Calculated properties

W3VS5Se3 [P3m1], neutral W vacancy (Vac_W) (site 2 of 3), 36-atom cell, from the pure elements; SevenNet-l3i5 (machine-learned potential) (remark: doubtful: it includes the strain energy of another functional's geometry); energy of formation: 4.7 eV
Hf2TaPt9 [P4/mmm], neutral Hf vacancy (V_Hf), 24-atom cell, from the pure elements; OFR2 (remark: doubtful: it includes the strain energy of another functional's geometry); energy of formation: 3.3 eV
Ge3Si2 [I-4m2], neutral Ge vacancy (site 3 of 4), 30-atom cell, Ge-rich; DFT-LDA (remark: doubtful: it includes the strain energy of another functional's geometry); energy of formation: 2.9 eV
Mg4Ag3 [R-3], neutral Ag vacancy, 28-atom cell, Ag-rich; HSE06 hybrid DFT (remark: doubtful: it includes the strain energy of another functional's geometry); energy of formation: 0.8 eV
Bi2Sb2Se3Te3 [C2/m], neutral Sb vacancy, 30-atom cell, from the pure elements; r2SCAN+D3(BJ) (remark: doubtful); energy of formation: 2.2 eV
Sr6Mg2N [Fm-3m], neutral Sr vacancy (V_Sr), 36-atom cell, from the pure elements; PET-OMat-S (machine-learned potential); energy of formation: 0.8 eV
LaRhGa [P63/mmc], neutral La vacancy (V_La), 24-atom cell, from the pure elements; AM05 (remark: doubtful: it includes the strain energy of another functional's geometry); energy of formation: 3.9 eV
NbMn8Ru3 [P3m1], neutral Ru vacancy (V_Ru) (next to 12 Mn, 3 Nb and 1 Ru), 36-atom cell, from the pure elements; vdW-DF2 (remark: doubtful: it includes the strain energy of another functional's geometry); energy of formation: 2.2 eV